First-principles data

Task: estimate the DFT-r2SCAN result for Cs2Al2N2S in C2/m.
Answer: E_f -0.94 eV/atom

Task: estimate the rVV10 result for BaZn2PtAu in I4mm.
Answer: E_f -0.63 eV/atom

Task: estimate the DFT (LDA) result for MnNi5 in P4/mmm (remark: not the ground state).
Answer: magnetization M 0.88 μ_B/atom

Task: estimate the vdW-DF-C09 result for SrGeSe2 in Cm (remark: doubtful).
Answer: reciprocal of the direction-averaged inverse hole effective mass 0.278 m_e

Task: estimate the DFT (LDA) result for LaScPtSi2 in I-4m2 (remark: doubtful: it includes the strain energy of another functional's geometry).
Answer: E_f -1.02 eV/atom

Task: estimate the DD-r2SCANH result for CuAlSSe in I212121.
Answer: computed smallest valence-to-conduction band gap at the same k-point 2.924 eV

Q: What does DFT-r2SCAN give for TiAs in P63/mmc (+1.5% uniaxial strain along [11-20])?
A: The electronic DOS in a window of about ±0.2 eV centered on the Fermi energy is 0.470 states/eV per atom, the strain energy Es is 1.884 meV atom⁻¹ and the uniaxial stress (+ tensile, − compressive) is 2.305 GPa.

Task: estimate the PBEsol+DMFT result for K2YRuO6 in Fm-3m.
Answer: computed band gap Eg 0.00 eV

Q: What does DFT-PBEsol give for Ga2Al3As5 in I-4m2 (remark: without LO-TO splitting)?
A: The highest Γ-point phonon frequency is 385 cm⁻¹.

Task: estimate the GFN1-xTB (tight binding) result for GaAlP2 in R-3m (+1% biaxial strain in the (0001) plane).
Answer: strain energy Es 1.392 meV atom⁻¹ and mean biaxial stress (tension positive) 0.940 GPa

Q: What does DFT-r2SCAN give for W3NbC4 in P-6m2?
A: The D_calc is 13.46 g/cm^3, the average nearest-neighbour interatomic distance is 2.197 Å, the unit-cell edge length a is 2.942 Å, the lattice parameter c is 11.39 Å and the average distance from the Nb site to its 6 nearest neighbors is 2.272 Å.

Task: estimate the rVV10 result for TiPtSSe3 in Pm.
Answer: cell volume per atom 21.6 Å^3/atom